DFT results

Formula; Space group; Case; Method; Remark; Result
monoclinic ZrO2; P21/c; Mn on Zr's site; DD-RSH-CAM; -; "distance from the Mn atom to its nearest neighbour, O (charge -1) 1.88 Å; displacement of the Mn atom from the lattice site (charge -1) 0.29 Å; distance from the Mn atom to its nearest neighbour, O (charge -2) 2.10 Å; displacement of the Mn atom from the lattice site (charge -2) 0.08 Å"
Si2ON2; Cmc21; interstitial Mn; DFT-HSE06; -; "distance from the Mn atom to its nearest neighbour, O (charge +2) 2.18 Å; distance from the Mn atom to its nearest neighbour, O (charge +1) 2.16 Å; distance from the Mn atom to its nearest neighbour, O (charge -1) 2.33 Å; distance from the Mn atom to its nearest neighbour, N (charge -3) 2.02 Å"
monoclinic hafnium oxide; -; Mn_Hf; DD-RSH-CAM; this charge state isn't settled; "distance from the Mn atom to its nearest neighbour, O (charge -1) 1.86 Å; displacement of the Mn atom from the lattice site (charge -1) 0.26 Å; distance from the Mn atom to its nearest neighbour, O (charge -2) 2.08 Å; displacement of the Mn atom from the lattice site (charge -2) 0.08 Å"
indium gallium zinc oxide; R3m, #160; Mn_Zn; DD-RSH-CAM; -; "distance from the Mn atom to its nearest neighbour, O (charge +3) 1.72 Å; displacement of the Mn atom from the lattice site (charge +3) 0.08 Å; distance from the Mn atom to its nearest neighbour, O (charge +2) 1.82 Å; displacement of the Mn atom from the lattice site (charge +2) 0.20 Å; distance from the Mn atom to its nearest neighbour, O (charge +1) 1.90 Å; displacement of the Mn atom from the lattice site (charge +1) 0.18 Å"
bixbyite indium oxide; -; Mn_In, Wyckoff position 24d, coordinated by 6 O at an average distance of 2.19 Å; DD-RSH-CAM; -; "distance from the Mn atom to its nearest neighbour, O (charge 0) 1.93 Å; displacement of the Mn atom from the lattice site (charge 0) 0.09 Å"
B-tantalum pentoxide; -; Mn_Ta; DFT-r2SCAN; -; "distance from the Mn atom to its nearest neighbour, O (charge -2) 1.83 Å; displacement of the Mn atom from the lattice site (charge -2) 0.10 Å; distance from the Mn atom to its nearest neighbour, O (charge -3) 1.99 Å; displacement of the Mn atom from the lattice site (charge -3) 0.04 Å"
α-gallium oxide; R-3c, #167; Mn_Ga; DFT-r2SCAN; -; "distance from the Mn atom to its nearest neighbour, O (charge 0) 1.90 Å; displacement of the Mn atom from the lattice site (charge 0) 0.04 Å; distance from the Mn atom to its nearest neighbour, O (charge -1) 2.03 Å; displacement of the Mn atom from the lattice site (charge -1) 0.12 Å"
wurtzite zinc oxide; P6_3mc, #186; Mn_i; DD-RSH-CAM; this charge state isn't settled; "distance from the Mn atom to its nearest neighbour, O (charge +3) 1.88 Å; distance from the Mn atom to its nearest neighbour, O (charge +2) 1.97 Å"